When S-doped Σ7 (21-30)[0001] symmetric tilt grain boundary of hcp Ru (substitutional at a Ru site 0.9 Å from the GB plane, one solute per 0.61 nm²) is calculated with r²SCAN (remark: this method missed its lab check), the energy of the segregated solute minus that of the solute on a substitutional site in bulk Ru is -1.87 eV.